{"formula": "ordered Sc0.6Al0.4N", "sg": "C2/m", "case": "(100) slab, 4.4 Å thick film", "xc": "MACE-MPA-0 (machine-learned potential)", "surface energy σ [J/m²]": 2.55}
{"formula": "BaSr4O5", "sg": "Immm", "case": "(010) surface, 7.8 Å film", "xc": "rigid-ion Morse (force field)", "surface energy σ [J/m²]": 0.57}
{"formula": "ScAuGe", "sg": "F-43m", "case": "(110) slab, 8.9 Å thick film", "xc": "PBE+rVV10L", "remark": "doubtful: it includes the strain energy of another functional's geometry", "surface energy σ [J/m²]": 1.57}
{"formula": "NiCuAl", "sg": "Cm", "case": "(010) slab, 5.5 Å thick film", "xc": "AM05", "remark": "doubtful: it includes the strain energy of another functional's geometry", "surface energy σ [J/m²]": 2.12}
{"formula": "tetragonal WSi2", "sg": "I4/mmm", "case": "(001) surface, 11.7 Å film", "xc": "r2SCAN+SOC", "remark": "doubtful: it includes the strain energy of another functional's geometry", "surface energy σ [J/m²]": 2.68}
{"formula": "TiGeSi", "sg": "Fdd2", "case": "(010) slab, 4.3 Å thick film", "xc": "PET-OMat-S (machine-learned potential)", "surface energy σ [J/m²]": 1.39}
{"formula": "B3NP2", "sg": "Imm2", "case": "(100) surface, 4.5 Å film", "xc": "PET-OMat-S (machine-learned potential)", "surface energy σ [J/m²]": 1.35}
{"formula": "PtSeTe", "sg": "P3m1", "case": "(11-20) slab, 9.8 Å thick film", "xc": "GGA-PBE", "remark": "doubtful: it includes the strain energy of another functional's geometry", "surface energy σ [J/m²]": 0.86}
{"formula": "ZrNb3", "sg": "Cmmm", "case": "(010) slab, 12.0 Å thick film", "xc": "PET-OMAD-S (machine-learned potential)", "surface energy σ [J/m²]": 1.77}
{"formula": "CuO", "sg": "P42/mmc", "case": "(101) surface, 7.6 Å film", "xc": "GGA-PBEsol", "surface energy σ [J/m²]": 0.78}
{"formula": "ε-dititanium nitride", "case": "(100) slab, 7.4 Å thick film", "xc": "LDA", "remark": "doubtful: it includes the strain energy of another functional's geometry", "surface energy σ [J/m²]": 3.42}
{"formula": "zinc-blende aluminum monophosphide", "case": "(110) slab, 13.6 Å thick film", "xc": "PW91", "remark": "doubtful: it includes the strain energy of another functional's geometry", "surface energy σ [J/m²]": 0.95}
{"formula": "beta-Sn", "sg": "I41/amd", "case": "(001) surface, 11.3 Å film", "xc": "SevenNet-l3i5 (machine-learned potential)", "surface energy σ [J/m²]": 0.25, "measured": "Sn (I41/amd): mean surface energy = 0.685 J/m² (at the melting point)"}
{"formula": "Cd3SSe2", "sg": "P-3m1", "case": "(11-20) slab, 7.9 Å thick film", "xc": "PET-MAD-S 1.6 (machine-learned potential)", "surface energy σ [J/m²]": 0.57}
{"formula": "ordered Ta0.5Nb0.5P2", "sg": "Cm", "case": "(010) slab, 9.7 Å thick film", "xc": "PET-OMat-S (machine-learned potential)", "surface energy σ [J/m²]": 1.67}
{"formula": "MnNi2Al", "sg": "Fm-3m", "case": "(110) slab, 6.1 Å thick film", "xc": "CHGNet 0.3.0 (machine-learned potential)", "surface energy σ [J/m²]": 1.19}
{"formula": "monoclinic ZrO2", "sg": "P21/c", "case": "(100) surface, 10.1 Å film", "xc": "rigid-ion Morse (force field)", "surface energy σ [J/m²]": 2.67, "measured": "ZrO2 (monoclinic, P21/c): mean surface energy = 2.9 J/m² (surface enthalpy, hydrated surface, averaged over facets, calorimetry on nanoparticles)"}
{"formula": "ordered W0.5Mo0.5GeSi", "sg": "C2/m", "case": "(100) slab, 12.1 Å thick film", "xc": "GGA-PBE", "surface energy σ [J/m²]": 1.85}
{"formula": "In2AlAs3", "sg": "P3m1", "case": "(11-20) slab, 4.2 Å thick film", "xc": "GGA-PBE", "remark": "doubtful: it includes the strain energy of another functional's geometry", "surface energy σ [J/m²]": 0.39}
{"formula": "CoCu", "sg": "P-6m2", "case": "(11-20) slab, 5.0 Å thick film", "xc": "GGA-PBE", "surface energy σ [J/m²]": 1.92}
{"formula": "PdNiSi2", "sg": "Pmc21", "case": "(010) slab, 11.7 Å thick film", "xc": "LDA", "remark": "doubtful: it includes the strain energy of another functional's geometry", "surface energy σ [J/m²]": 2.27}
{"formula": "Cd3SeTe2", "sg": "P3m1", "case": "(11-20) slab, 6.9 Å thick film", "xc": "revPBE+D3", "remark": "doubtful: it includes the strain energy of another functional's geometry", "surface energy σ [J/m²]": 0.43}
{"formula": "LiRuGa2", "sg": "Fm-3m", "case": "(110) slab, 4.3 Å thick film", "xc": "MACE-MPA-0 (machine-learned potential)", "surface energy σ [J/m²]": 0.92}
{"formula": "Cu3Au-type PtNi3", "case": "(111) slab, 4.2 Å thick film", "xc": "EAM (force field)", "surface energy σ [J/m²]": 2.27}